First-principles data

a mean-field microkinetic model on optB88-vdW//rev-vdW-DF2 (worse than guessing on published processes) predicts that thermal-mode ALD Mo on Mo(321) (precursor: MoF6, co-reactant: H2) (doses: 10 Pa for 2 s then 100 Pa for 10 s, with 5 s purges) (remark: this model missed its lab check; every site acts as a step edge in the model; self-limited growth) has a net per-cycle Mo growth at 400 °C of 0.89 atoms/nm².